Calculated properties

## Hf2CSn MAX phase, neutral antisite Sn on the Hf sublattice (Sn_Hf), 32-atom supercell, elemental reference states
SCAN results
remark: doubtful: it includes the strain energy of another functional's geometry
formation enthalpy: 4.64 eV

## Si5C3 (P1), neutral Si vacancy (next to 4 C), 32-atom cell, C-rich
SCAN results
remark: doubtful: it includes the strain energy of another functional's geometry
formation enthalpy: 4.43 eV

## monoclinic In2Sc2YN5 (C2/m, No. 12), neutral antisite In on the Sc sublattice (In_Sc), 30-atom supercell, elemental reference states
r²SCAN results
formation enthalpy: 4.47 eV

## tetragonal Cr2MgO4 (I41/amd, No. 141), neutral missing O atom (V_O), 28-atom supercell, elemental reference states
PBEsol results
formation enthalpy: 5.14 eV